Simulation summary

According to rVV10, hafnium vanadium tin sulfide (HfV₂SnS₈) in P2/m (↑↓↑↓ spin stacking of (001) planes) has a N(E) within ~0.4 eV of EF of 0.547 states/eV per atom, a near-EF spin polarization of 11.04 %, a maximum site-projected spin moment of 1.075 μ_B and a ΔE with respect to the FM-initialized state of 4.93 meV per V atom.
At the r²SCAN level, intermetallic Zr₈Ir₅RhNi₂ in Cm shows a N(E) within ~0.4 eV of EF of 0.673 states/eV per atom.
At the HSE06 level, CoAg2Sb8 in P-1 shows a N(E) within ~0.4 eV of EF of 0.377 states/eV per atom.
According to HSEsol, calcium bismuth oxide (Ca₇Bi₃O₂) in I4/mmm (+2.4% (001) biaxial strain) has a N(E) within ~0.4 eV of EF of 0.337 states/eV per atom and a mean in-plane stress (negative in compression) of 1.532 GPa.
At the r2SCAN+D3(BJ) level, InGa2S4 in Pm shows a N(E) within ~0.4 eV of EF of 0.156 states/eV per atom.
At the r²SCAN level, Ir₂Pd₂CoNi₃Si₄ in Fmm2 shows a N(E) within ~0.4 eV of EF of 0.487 states/eV per atom.
At the PBEsol level, zirconium tungsten carbide (Zr₃W₃C₅) in Cm (-1% (001) biaxial strain) shows a N(E) within ~0.4 eV of EF of 0.361 states/eV per atom, an elastic strain energy of 3.939 meV/atom and a mean in-plane stress (negative in compression) of -4.808 GPa.
At the r2SCAN+D3(BJ) level, C₄N₅Se₃ in P1̄ (at the lattice parameters of C₄N₅S₃) shows a N(E) within ~0.4 eV of EF of 0.172 states/eV per atom.
According to HLE17, strontium bismuth sulfide (Sr₂Bi₂S₇) in Imma (external pressure of 2 GPa) (remark: doubtful) has a N(E) within ~0.4 eV of EF of 0.245 states/eV per atom.
At the optB88-vdW level, VTi₂Si₃C₆ in P3m1 (ε_[112̄0] = -2%, uniaxial) shows a N(E) within ~0.4 eV of EF of 0.299 states/eV per atom.
According to GAM, Zr₂C (dizirconium carbide) in Pnma has a N(E) within ~0.4 eV of EF of 0.638 states/eV per atom.
According to HSE06, Hf4GaS8 in F-43m (on the lattice of Ti4GaS8) has a N(E) within ~0.4 eV of EF of 0.246 states/eV per atom, a G_Hill of 35.80 GPa, an E_VRH of 97.91 GPa, a second-order elastic constant C11 of 165.7 GPa, a second-order elastic constant C12 of 102.0 GPa and a second-order elastic constant C44 of 38.69 GPa.
According to HSE06, Ir6GaAl5 in Cmmm (on the lattice of Co6GaAl5) has a N(E) within ~0.4 eV of EF of 0.139 states/eV per atom.
According to r²SCAN, ytterbium iron germanide (YbFe₂Ge₂) in I4/mmm (spin-restricted) (remark: doubtful) has a N(E) within ~0.4 eV of EF of 2.975 states/eV per atom and an E − EFM (reference started ferromagnetic) of 519.4 meV per Fe atom.
At the r2SCAN+D3(BJ)-ATM level, ordered Hf₀.₂₅Zr₀.₇₅Si₂ in P1̄ shows a N(E) within ~0.4 eV of EF of 0.252 states/eV per atom.
According to vdW-DF-C09, Mg₂FePN₄ in Fmm2 has a N(E) within ~0.4 eV of EF of 0.305 states/eV per atom and a maximum site-projected spin moment of 3.538 μ_B.
At the mTASK level, ScTi5N6 in C2/m (at 2 GPa) shows a N(E) within ~0.4 eV of EF of 0.338 states/eV per atom.
According to rMS-RPBEl, vanadium nickel silicide (VNiSi) in Pnma has a N(E) within ~0.4 eV of EF of 0.728 states/eV per atom.
According to r²SCAN, Ca₂SiTe₄ in P2/m has a N(E) within ~0.4 eV of EF of 0.428 states/eV per atom.
According to PBEsol, potassium uranium copper sulfide (KUCuS₃) in Cmcm (ε_[001] = +1.5%, uniaxial) has a N(E) within ~0.4 eV of EF of 0.958 states/eV per atom, a near-EF spin polarization of 97.42 %, a maximum site-projected spin moment of 1.786 μ_B, an elastic strain energy of 1.724 meV/atom and a longitudinal stress in uniaxial tension (+) or compression (−) of 1.627 GPa.
According to r2SCAN+SOC, ordered Ta₀.₅Nb₀.₅B₂ in Cmmm has a N(E) within ~0.4 eV of EF of 0.304 states/eV per atom and a relative energy vs. P6/mmm ordering of 0.167 meV/atom.
According to PBEsol, intermetallic Ta₂TiCo₉ in R3m has a N(E) within ~0.4 eV of EF of 1.293 states/eV per atom.
According to MS2, Ga₃Al₃N₅P in Pmm2 has a N(E) within ~0.4 eV of EF of 0.034 states/eV per atom.
At the PBEsol level, Ni2SSe in Cmmm shows a N(E) within ~0.4 eV of EF of 0.713 states/eV per atom and a relative energy vs. P4̄m2 ordering of 34.94 meV/atom.